DFT results

[optB86b-vdW on r2SCAN geometries] B₂Ta (P6/mmm), Ti diffusing by the vacancy mechanism, replacing tantalum, with a tantalum-site vacancy as its partner (remark: not checked against measurements; activation energies built on it missed their lab check): migration barrier within the (001) plane = 6.20 eV, upper bound on the 3D migration barrier = 8.37 eV, highest saddle-point energy for solute jumps, relative to the most stable solute–vacancy pair = 5.17 eV
[DFT-r2SCAN] Mo₃Si (Pm-3n), interstitial Nb diffusion (remark: not checked against measurements): migration barrier in all three dimensions = 1.69 eV, dissolution energy of Nb at the rate-limiting saddle point (reference: bulk niobium) = 9.08 eV, energy of the true interstitial relative to the lowest-energy configuration, in which it occupies a host site = 1.12 eV, diffusion barrier between interstitial sites, excluding paths that rest on a host atom's site = 0.97 eV
[PBEsol on r2SCAN geometries] AlNi (Pm-3m), La diffusing by the vacancy mechanism, replacing aluminum, with an aluminum-site vacancy as its partner (remark: not checked against measurements; activation energies built on it missed their lab check): migration barrier in all three dimensions = 2.95 eV, highest saddle-point energy for solute jumps, relative to the most stable solute–vacancy pair = 2.95 eV
[DFT-PBEsol] diffusion of the Mo self-interstitial along the (103)[010] symmetric tilt grain boundary in C11b MoSi2 (remark: not checked against measurements): migration barrier along [010] = 1.54 eV, migration barrier along [-301] = 3.36 eV, minimum migration barrier over directions, relative to the bulk value = 0.31 eV, migration barrier in the easiest direction minus the bulk's, plus the segregation energy = -1.86 eV
[DFT-r2SCAN] Si₂Ta (P6₂22), Os diffusing by the vacancy mechanism, replacing tantalum, with a tantalum-site vacancy as its partner (remark: not checked against measurements; an upper bound; activation energies built on it missed their lab check): migration barrier in all three dimensions = 6.06 eV, highest saddle-point energy for solute jumps, relative to the most stable solute–vacancy pair = 4.85 eV
[DFT-r2SCAN] Ti (P6₃/mmc), Rh diffusing by the vacancy mechanism, replacing titanium, with a titanium-site vacancy as its partner (remark: not checked against measurements; a lower path may be missing): migration barrier in all three dimensions = 0.75 eV, highest saddle-point energy for solute jumps, relative to the most stable solute–vacancy pair = 0.75 eV
[PBEsol on r2SCAN geometries] NZr (Fm-3m), interstitial Sb diffusion (remark: not checked against measurements): migration barrier in all three dimensions = 2.94 eV, dissolution energy of Sb at the rate-limiting saddle point (reference: bulk antimony) = 15.18 eV, energy of the true interstitial relative to the lowest-energy configuration, in which it occupies a host site = 2.82 eV, diffusion barrier between interstitial sites, excluding paths that rest on a host atom's site = 0.20 eV
[DFT-r2SCAN] B₂Hf (P6/mmm), Al diffusing by the vacancy mechanism, replacing hafnium, with a hafnium-site vacancy as its partner (remark: not checked against measurements; an upper bound; a lower path may be missing; activation energies built on it missed their lab check): migration barrier within the (001) plane = 5.38 eV, upper bound on the 3D migration barrier = 8.99 eV, highest saddle-point energy for solute jumps, relative to the most stable solute–vacancy pair = 1.05 eV
[RPBE] diffusion of the interstitial F along the coincidence interface of Al3Sc(111) with O-terminated α-quartz SiO2(0001), 3:4 coincidence cell, rotation angle 30°, SiO₂ strained by 1.7% and 1.7% (remark: the same calculation in r2SCAN missed its lab check; an idealized interface; a lower structure may exist): migration barrier along [10-1] = 1.96 eV, migration barrier along [-12-1] = 1.96 eV, minimum migration barrier over directions, relative to the bulk value = 1.47 eV, migration barrier in the easiest direction minus the bulk's, plus the segregation energy = -1.84 eV
[DFT-r2SCAN] AlSc (Pm-3m), Y diffusing by the vacancy mechanism, replacing scandium, with a scandium-site vacancy as its partner (remark: not checked against measurements; the whole cell distorts, so it may depend on the cell's size; an upper bound; activation energies built on it missed their lab check): migration barrier in all three dimensions = 1.68 eV, highest saddle-point energy for solute jumps, relative to the most stable solute–vacancy pair = 1.38 eV
[RPBE] diffusion of the pair of substitutional W and a vacancy on Ti sites along the (131) twin boundary in C54 TiSi2, lattice parameters labelled so that a < b < c (remark: not checked against measurements; a lower path may exist): migration barrier along [10-1] = 4.53 eV, minimum migration barrier over directions, relative to the bulk value = -0.65 eV, migration barrier in the easiest direction minus the bulk's, plus the segregation energy = -1.66 eV
[DFT-r2SCAN] BN (F-43m), interstitial Ag diffusion, path: the lowest for long-range travel, charge 0 (remark: not checked against measurements): migration barrier = 2.95 eV, migration volume (positive if pressure raises the barrier) = 0.1 Å3, rate of change of the diffusion barrier with equibiaxial tensile strain in the (001) plane, lowest value over orientations = -29 meV/%, dE_m/dε for in-plane biaxial strain, (001) plane (ε > 0 in tension, max. over orientations) = 25 meV/%, minimum strain derivative of the migration barrier over orientations, uniaxial stress along [110] (tensile strain positive) = -297 meV/%, largest (most positive) strain coefficient of the migration energy among orientations, under uniaxial tension along [110] = 267 meV/%